DFT results

Crystal & System & Method & Remark & Result \\
\hline
Li-for-Zr substitution in amorphous Ni$_{50}$Zr$_{50}$ & site-averaged & PBEsol on r2SCAN geometries & not checked against measurements; a learned potential made the glass; only 2 sites gave a value & substitution energy relative to bulk Li and bulk Zr 0.78 eV \\
Zr substituting for one Ni atom 1.7 Å beneath the (100) surface of ferromagnetic Ni & - & RPBE on rescaled rev-vdW-DF2 geometries & the same calculation in rev-vdW-DF2 missed its lab check on pure metals & substitution energy of Zr for Ni relative to solid Zr and ferromagnetic bulk Ni -1.06 eV; E$_{seg}$ (vs. equivalent site 5.2 Å deep, negative when this site is preferred) -0.18 eV \\
Pd substituting for one Cu atom in the first layer of the Cu(111) surface & - & r2SCAN+rVV10 on rescaled rev-vdW-DF2 geometries & the same calculation in rev-vdW-DF2 missed its lab check on pure metals & formation energy of substitutional Pd on the Cu site (referenced to the elemental solids) -0.55 eV; E$_{seg}$ (vs. equivalent site 4.1 Å deep, negative when this site is preferred) -0.13 eV \\
Ti on Ni's site in amorphous Ni55W45 & mean over sites & RPBE on r2SCAN geometries & not checked against measurements; a learned potential made the glass & substitution energy relative to bulk Ti and bulk Ni -0.19 eV \\
substitutional Al on the Ta site 3.7 Å below the N-terminated ε-TaN(10$\bar{1}$1) surface & - & BEEF-vdW on rescaled rev-vdW-DF2 geometries & the same calculation in rev-vdW-DF2 missed its lab check on pure metals & formation energy of substitutional Al on the Ta site (referenced to the elemental solids) 1.75 eV \\
one substitutional Sn at a first-layer N site on TiN(100) & structural relaxation displaces tin from the site & rev-vdW-DF2 & this method missed its lab check on pure metals & substitution energy (Sn taken from solid α-Sn, N returned to gaseous NH3 minus 3/2 H2) 1.80 eV; E$_{seg}$ (vs. equivalent site 4.3 Å deep, negative when this site is preferred) -9.07 eV \\
S in place of one Si atom 5.0 Å below the Si/Ti-terminated TiSi(210) surface & axes b < c < a & RPBE on rescaled rev-vdW-DF2 geometries & the same calculation in rev-vdW-DF2 missed its lab check on pure metals & E$_{f}$(S_Si) referenced to H$_{2}$S(g) − H$_{2}$(g) and solid Si 0.73 eV \\
substitutional Rh at a site 3.8 Å below the Ir(100) surface & - & rev-vdW-DF2 & this method missed its lab check on pure metals; the real surface reconstructs, unlike this one & formation energy of substitutional Rh on the Ir site (referenced to the elemental solids) -0.09 eV \\
Sc in place of one Mo atom 3.0 Å below the Mo(100) surface & - & r2SCAN+rVV10 on rescaled rev-vdW-DF2 geometries & the same calculation in rev-vdW-DF2 missed its lab check on pure metals & formation energy of substitutional Sc on the Mo site (referenced to the elemental solids) -0.10 eV; E$_{seg}$ (vs. equivalent site 4.6 Å deep, negative when this site is preferred) -0.60 eV \\
Mg substituting for one Si atom in the top layer of the Co/Si-terminated CoSi$_{2}$(110) surface & - & RPBE on rescaled rev-vdW-DF2 geometries & the same calculation in rev-vdW-DF2 missed its lab check on pure metals & formation energy of substitutional Mg on the Si site (referenced to the elemental solids) 0.20 eV; E$_{seg}$ (vs. equivalent site 3.8 Å deep, negative when this site is preferred) -0.97 eV \\
single Mg-for-Si substitution in the top atomic plane of the Si/Ti-terminated C54-TiSi$_{2}$(131) slab & axis convention a < b < c, Mg relaxes away from the substitutional site & r2SCAN+rVV10 on rescaled rev-vdW-DF2 geometries & the same calculation in rev-vdW-DF2 missed its lab check on pure metals & formation energy of substitutional Mg on the Si site (referenced to the elemental solids) 0.71 eV; E$_{seg}$ (vs. equivalent site 4.6 Å deep, negative when this site is preferred) -0.88 eV \\
Ga_Si in ZrSi$_{2}$(021) (Si termination, depth 0.4 Å) & axes c < a < b & r2SCAN+rVV10 on rescaled rev-vdW-DF2 geometries & the same calculation in rev-vdW-DF2 missed its lab check on pure metals & formation energy of substitutional Ga at the Si site relative to GaH$_{3}$(g) − 3/2 H$_{2}$(g) and Si(s) -1.41 eV; E$_{seg}$ (vs. equivalent site 5.3 Å deep, negative when this site is preferred) -0.07 eV \\